SnIn4S7 in Pc, monoclinic was studied in r2SCAN+rVV10, where its field gradient Vzz (Sn) equals -14.4 ×10²¹ V/m² and its field gradient's asymmetry (Sn) equals 0.52. Within r2SCAN+U+rVV10, MnAg2CsCl6 in P-1, triclinic is found to have a net moment of 0.0 μB per atom. AlIr3Sc2 in P63/mmc, hexagonal was studied in r2SCAN, where its plasma frequency equals 2.70 eV, its rms Fermi velocity equals 3.43 ×10⁵ m/s, its resistivity times mean free path equals 24.7 ×10⁻¹⁶ Ω m², its lowest plasma frequency equals 2.61 eV, its highest plasma frequency equals 2.87 eV and its resistivity times mean free path along best axis equals 23.1 ×10⁻¹⁶ Ω m². Hf2Ba3O7 in I4/mmm, tetragonal was studied in r2SCAN, where its mean electron mass equals 0.68 electron masses. SnAg2BaSeS3 in P1, triclinic was studied in r2SCAN+rVV10, where its shear modulus equals 16.7 GPa, its Young's modulus equals 44.2 GPa, its Poisson ratio equals 0.32, its density equals 5.27 g/cm³, its hydrostatic bulk modulus equals 38.0 GPa and its universal anisotropy index equals 0.53. Within r2SCAN+U+rVV10, MgNi(OH)2Cl2 in P3m1 is found to have a magnetisation of 0.24 T. PbFe2O7B2 in R32, rhombohedral was studied in r2SCAN+U, where its volume equals 15 Å³ per atom. tin sesquioxide (Sn2O3) in C2/m, monoclinic was studied in r2SCAN+rVV10, where its mean Bader basin volume (Sn) equals 16.7 Å³ and its mean Bader basin volume (O) equals 15.0 Å³. KHf2Te4 in C2/m was studied in r2SCAN+rVV10, where its states at the Fermi level per eV per atom of its element (Hf 5d) equals 0.98, its states at the Fermi level per eV per atom of its element (Te 5s) equals 0.004 and its states at the Fermi level per eV per atom of its element (Te 5p) equals 0.098. Within r2SCAN, the 121Sb Mössbauer spectrum of Ca2Fe3Sb(PO4)6 in R3 is found to have an isomer shift against InSb (Sb) of 9.45 mm/s, a quadrupole coupling (Sb) of 0.11 mm/s, a field gradient Vzz (Sb) of -0.26 ×10²¹ V/m² and a field gradient's asymmetry (Sb) of 0.00. V6SiC4 in Cmcm, orthorhombic was studied in r2SCAN, where its volume equals 10 Å³ per atom. Sr2AgBr5 in C2/c was studied in r2SCAN+rVV10, where its hole mass (along c) equals 0.61 m_e, its hole mass (along b) equals 0.77 m_e and its hole mass (normal to the bc plane) equals 25 m_e.